bare Ir(111) surface, intact adsorbed HI, 0.98 nm⁻² coverage
functional: r2SCAN on r2SCAN+rVV10 geometries
remark: at best metastable, as a reacted form is lower
Φ (with adsorbate): 4.72 eV

Ga_Si near the Si₃N₄/Al₀.₂₅Ga₀.₇₅N polar-face interfaces, Al₀.₂₅Ga₀.₇₅N(0001) metal face/a-Si₃N₄ interface 1, 1.9 Å into the Si₃N₄, at a site bonded to 4 N
functional: DFT-HSE06
remark: one site in one model; shallow levels aren't counted; includes a wider rearrangement of the stack; the defect moves or rebonds away from this site
equilibrium trap charge state with the Fermi level at E_v of Al₀.₂₅Ga₀.₇₅N: 1 e
thermodynamically stable charge state at E_F = E_CBM in Al₀.₂₅Ga₀.₇₅N: -1 e

WO₃ in non-crystalline form, one He atom, most stable site in a single supercell, center 3.01 Å from the nearest unperturbed host atom, shortest guest–host distance d(He–O) = 3.02 Å
functional: PBE0-D3(BJ) on r2SCAN+rVV10 geometries
remark: not checked against measurements; a learned potential made the glass; its cells are open ones, with large voids
binding energy of the dissolved species in the host (free gas as zero, negative if bound): -0.04 eV

aqueous cleavage of the Si-O bond of Si(OH)₃-OC₂H₅ (a cluster model of deposited SiO₂) by H₃PO₄, 3 additional explicit water molecules, 1 M etchant, associative mechanism
functional: ωB97M-V/C-PCM//B3LYP-D4
remark: this method missed its lab check
Gibbs free energy barrier at 25 °C (largest rise from the reactants or any preceding minimum): 62.0 kJ mol⁻¹
common logarithm of the transition-state theory (TST) rate per bond per second in 1 molar etchant at 25 °C: 1.9

hydroxylated α-cristobalite SiO₂(101) (single silanols, 4.9 OH/nm²), band of the bend of OH bonded to Hf (mixed with the bend of OH bonded to Hf and Si; one mode per cell) at the reacting site after the step Hf-O-H* + Hf(NMe2)4 → Hf-O-Hf(NMe2)3* + HNMe2 (earlier: HfCl4 binds at O-H and loses Cl as HCl, then H2O replaces the grafted group's Cl with OH, releasing HCl (three times)), 1.6 nm² surface cell
functional: r2SCAN+rVV10
remark: such values missed their lab check in r2SCAN+rVV10; the product may have lower forms; less sure, as it couples to atoms that were held
harmonic frequency: 568 1/cm
harmonic frequency with H replaced by D: 424 1/cm

CdI2-type hafnium(IV) sulfide, B_{S} defect, under the most favourable growth conditions for the dopant, Δμ_B = -0.16 eV and Δμ_S = -1.23 eV relative to the elemental phases
functional: r2SCAN+rVV10 with HSE06 band edges
remark: not converged with the cell's size; not checked against measurements
ΔE_f(q = +4) with the Fermi energy at the VBM: 0.79 eV

coherent, periodic (110) multilayer of perovskite-phase BaTiO₃ and BaSnO₃, 3 and 1 cation planes in turn, stress-free, space group Pmm2, pseudocubic axes a ≤ b
functional: r2SCAN+rVV10
remark: not checked against measurements; the cell is polar, so this may be a frozen ferroelectric's response
ionic polarization P_ion (nominal charges): 17.6 μC/cm2

a-In-Zn-O (cation ratio In:Zn = 1:3), O atom (bonded to 2 In and 2 Zn; 3.43 Å from the defect) at interstitial H (charge +1; as a hydroxyl; nearest metals Zn at 2.3 Å, Zn at 2.4 Å, Zn at 2.5 Å, Zn at 2.8 Å and In at 3.3 Å)
functional: HSE06 on r2SCAN geometries
remark: such values missed their lab check; a learned potential made the glass; includes a lasting rearrangement of the glass
¹⁷O QCC (C_Q): 1.98 MHz

amorphous multicomponent oxide with In, Ga and Zn cations in a mole ratio of 3:2:1, In atom (bonded to 6 O at 2.10 to 2.24 Å), undefected host, quenched structure no. 4
functional: DFT-r2SCAN
remark: such values missed their lab check, which had only other elements; a learned potential made the glass
QCC C_Q for In-115: 170 MHz
electric-field-gradient (EFG) asymmetry η: 0.69

alpha-aluminum(III) oxide in R-3c, rhombohedral, Ca_{Al}–Cuᵢ pair, charge +2, spin 1, about C1 symmetry, nucleus: Ca with 6 O at 2.05 to 2.33 Å, part of the defect, 3.88 Å from the atom with the most spin
functional: PBEsol on HSE06 geometries
C_Q(⁴³Ca): -4.41 MHz
net unpaired spin inside the atomic Voronoi polyhedron: 0.003 electrons

β-Si3N4(0001) with 6.0 NH2 and 6.0 NH per nm², reaction N-H* + N-Si(NH2)3* → (N)2Si(NH2)2* + NH3 (condensation; following N-H* + SiCl4 → N-SiCl3* + HCl and then N-SiCl3* + NH3 → N-SiCl2(NH2)* + HCl and then N-SiCl2(NH2)* + NH3 → N-SiCl(NH2)2* + HCl and then N-SiCl(NH2)2* + NH3 → N-Si(NH2)3* + HCl; the grafted Si is bonded to one NH of the surface), 1.50 nm² cell
functional: r2SCAN+rVV10
remark: not checked against measurements; the by-product is still bonded
reaction energy excluding product desorption: 1.71 eV

zircon-type hafnium(IV) silicate, Si_{Hf}–Ti_{Hf} pair, global-minimum configuration found for each charge state
functional: DD-r2SCAN
remark: not checked against measurements
P_min (q = 0), lowest principal value of the elastic dipole tensor P_ij (P > 0 for expansion): -32.2 eV
second-largest principal component of the elastic dipole tensor for charge state 0 (positive if the defect expands the lattice): -26.2 eV
maximum eigenvalue of the elastic dipole tensor P_ij for q = 0 (positive = expansive): -5.7 eV

reaction Rh(cod)(Cp)* → Rh(cyclo[CCH2CH2CHCHCH2CH2CH])(Cp)* + H* on Rh(211) precovered with 7.9 O per nm², 1.78 nm² cell, cod: 1,5-cyclooctadiene
functional: r2SCAN+rVV10//rev-vdW-DF2
remark: the same calculation in rev-vdW-DF2 missed its lab check on clean surfaces' barriers; the barrier may be too high, as the path starts above the reactants' lowest state; the layer rearranges into a higher form than its reference, and a lower one may exist; the slab's lower magnetic state isn't used
transition-state energy referenced to the vapor-phase reactant: -0.75 eV
change in transition-state energy from the clean surface, with both energies relative to the gas: 2.69 eV

amorphous Si2N2O with 1.7 NH2, 3.4 OH and 3.4 NH per nm², etch step (*N)(*O)2SiF + HF(g) + HF(g) → (*N)(*O)SiF2 + *OH + HF(g) (HF breaking the Si-O back bond, with a second HF as the proton's relay), at the Si that starts bonded to F at 1.59, O at 1.62, O at 1.62 and N at 1.70 Å, whose 1.62 Å bond breaks, 1.18 nm² cell
functional: HSE06-D3(BJ)//r2SCAN+rVV10
remark: not checked against measurements; its edge-sharing tetrahedra may be unusually reactive; one patch of a glass that a learned potential made; one site of one small amorphous model; the surface is metastable, as it has a lower form
reaction energy from separated reactants to separated products: -0.33 eV
reaction energy ΔE_r (free reactants to adsorbed products, desorption excluded): -0.93 eV
E_des of the gaseous product: 0.60 eV

pristine AlAs(001) c(4×4)β, neutral Si atom on Al's site, 1.28 nm² supercell
functional: rev-vdW-DF2//r2SCAN+rVV10
remark: r2SCAN+rVV10 missed its lab check
segregation energy from the ninth to the third atomic layer (negative if favourable): -0.95 eV
segregation energy from the ninth to the fifth atomic layer (negative if favourable): -0.42 eV
seventh-layer segregation energy relative to the ninth atomic layer (negative if favorable): -0.23 eV

wurtzite gallium mononitride, B_{Ga}–Va_{Ga} pair, charge 0, C1 symmetry, local vibrational mode: the 6th highest of 6, mostly of atoms other than the defect's B, in a phonon gap
functional: DFT-r2SCAN
remark: the ground state's spin is unsure
fractional contribution to the kinetic energy of the mode from one nitrogen atom located 1.59 Å from the defect boron: 0.53
KE(defect B)/KE(mode): 0.09
mode KE fraction on one nearby Ga: 0.07
fractional contribution to the kinetic energy of the mode from one nitrogen atom located 1.65 Å from the defect boron: 0.06

t-ZrO₂ (110) slab in vacuum (P42/nmc, 6 cation layers), indexing cell: 3.6 × 3.6 × 5.2 Å, adsorbate: O (as peroxide), coverage per face: 1 O per 26 Å² cell
functional: r2SCAN+rVV10
remark: not checked against measurements; it may have no barrier to the lower form; only metastable
E − E_min (E_min: lowest energy found for this film): 117 meV per cation

am-InGaZnO₄, O atom (neighbours Ga at 1.86 Å (which has 5 O), Ga at 2.01 Å (5 O), In at 2.11 Å (5 O); H at 2.21 Å; 2.21 Å from the defect) at an O vacancy with one H 2.6 Å away (charge -1; as H on metal; the missing O was bonded to 1 In, 1 Ga and 1 Zn; the metals nearest to the vacant site are In at 1.5 Å, Ga at 1.6 Å, Ga at 2.6 Å, Ga at 3.5 Å and Ga at 3.6 Å)
functional: DFT-r2SCAN
remark: not checked against measurements; a learned potential made the glass; the structure isn't a minimum in HSE06; metals trap two of the electrons, and in HSE06 such forms are almost never as stable as charge +1; without the cell's charged background, about 0.2 eV higher per unit of positive charge; with the core hole its sign may differ
initial-state O 1s core-level binding energy shift relative to the O average in the defect-free film: -0.88 eV
change in the atom's initial-state O 1s binding energy on introducing the defect: -0.88 eV

polar orthorhombic (Pca21) HfO2 with Y on 12.5% of the cation sites and W on 6.25% of the cation sites, stress-free, one quasi-random Hf26Y4W2O64 cell, uniform polarization reversal through the tetragonal structure
functional: r2SCAN+rVV10
average displacement of the anions with respect to the cations: 0.541 Å
mean effective charge of an anion over its switching displacement: -1.94 e

reaction Ru(acac)3* → Ru(CH3C(O)CC(CH3)O)(acac)2* + H* on Al-terminated RuAl(100) precovered with 11.2 H per nm², 1.61 nm² cell, acac: acetylacetonate
functional: r2SCAN+rVV10//rev-vdW-DF2
remark: the same calculation in rev-vdW-DF2 missed its lab check on clean surfaces' barriers; the barrier may be far too high, as the path may not begin at the reactant's lowest pose; it binds differently on the clean surface
change in transition-state energy from the clean surface, with both energies relative to the gas: -1.54 eV

NbAs in I41md, free-standing 0.68 nm thick (112) film, 6 atomic layers, unlike faces with the top one Nb-terminated, with 3.2 Cl atoms/nm² adsorbed in an ordered layer on the top face, 300 K, current along [1-10]
functional: PBEsol on rescaled r2SCAN geometries
remark: not checked against measurements; functionals differ widely on its moments
ballistic-limit G/W (chemical potential shift Δμ = -0.2 eV): 1.77 G₀/nm
ballistic-limit G/W (chemical potential shift Δμ = -0.1 eV): 2.48 G₀/nm
ballistic-limit G/W (chemical potential shift Δμ = +0.1 eV): 2.96 G₀/nm
ballistic-limit G/W (chemical potential shift Δμ = +0.2 eV): 2.98 G₀/nm

pristine MgO(100), F atom (in FN; bonded to N, and to Mg of the surface) of reacted NF3 (split into FN (on Mg and O) and 2 × F (on Mg)), 0.71 nm⁻² coverage
functional: HSE06 ΔSCF on r2SCAN+rVV10 geometries
remark: its lab check passed, but had no case like this; other products may be lower; less sure, as electrons probably drifted into a level that the hole pulls down
binding energy E_b of the fluorine 1s level with respect to the vacuum level of the surface without adsorbates (calibrated to one measured line): 689.54 eV

a-In-Ga-O (cation ratio In:Ga = 1:2), Ga atom (with a share of the trapped electrons; neighbours O at 1.84, 1.92 and 1.99 Å; nearest metal In at 2.58 Å; 4.33 Å from the defect) at interstitial H (charge -1; as a hydroxyl; nearest metals Ga at 2.4 Å, In at 2.7 Å, Ga at 2.8 Å, Ga at 3.1 Å and Ga at 3.2 Å)
functional: HSE06 on r2SCAN geometries
remark: such values missed their lab check; a learned potential made the glass; metals trap two of the electrons, and in HSE06 such forms are almost never as stable as charge +1; includes a lasting rearrangement of the glass; the sign means little, as η is near 1
quadrupole interaction constant C_Q of the ⁷¹Ga nucleus: 28.2 MHz
electric-field-gradient (EFG) asymmetry η: 0.87

initial complex formed between Ti(CH₃)Cl₃ and H₂O₂ in the gas phase before protolytic cleavage to Ti(OOH)Cl₃ and CH₄, 2S+1 = 1
functional: ωB97X-D3(BJ)
molar entropy at 298 K and 1 bar referenced to the isolated reactants: -154.4 J/(mol K)
net Hirshfeld charge on the first reactant moiety: -0.14 e